{"formula": "Sb(SiMe3)3 adsorbed on hydroxylated α-Al2O3(0001), with 15.3 bridging OH per nm²", "case": "adsorbed as the whole molecule, 0.73 per square nanometre", "xc": "rev-vdW-DF2//r2SCAN+rVV10", "remark": "not checked against measurements", "adsorption energy (negative if bound) [eV]": -0.90}
{"formula": "antipolar orthorhombic (Pbca) ZrO2 with Si on 12.5% of the cation sites", "case": "stress-free, one quasi-random Zr28Si4O64 cell", "xc": "r2SCAN", "remark": "not checked against measurements; the monoclinic phase is strongly distorted; a more distorted form of the stress-free monoclinic phase is lower", "energy relative to the monoclinic phase [meV per formula unit]": 87.7}
{"formula": "cubic In2O3 (space group Ia-3) in which W replaces 3.12% of the In atoms (9.5×10²⁰ cm⁻³)", "case": "neutral dopants periodically arranged on sites of symmetry 2 with 6-fold oxygen coordination, undoped lattice constants from r2SCAN, SOC omitted", "xc": "HSE06 on r2SCAN geometries", "remark": "this method missed its lab check; another form is close in energy, and other methods may prefer it", "computed change in the band gap (undoped host with as many electrons in jellium) [eV]": -0.108, "rise of the absorption edge (undoped host with as many electrons in jellium) [eV]": 1.134, "optical effective mass (undoped host with as many electrons in jellium) [m_e]": 0.368, "unscreened plasma energy (undoped host with as many electrons in jellium) [eV]": 1.89}
{"formula": "initially bare rutile SnO2(110) surface at HCl coverage of 4.7 nm⁻²", "case": "surface area of 1.29 nm² per cell", "xc": "r2SCAN+rVV10", "remark": "from a provisional projection; sensitive to the slab's thickness", "mean ICOHP of the intact back bonds to Sn before the modification (surface O bonded to 1 H of the added atoms) [eV]": -6.07, "mean ICOHP of the intact back bonds to Sn after the modification (surface O bonded to 1 H of the added atoms) [eV]": -4.21}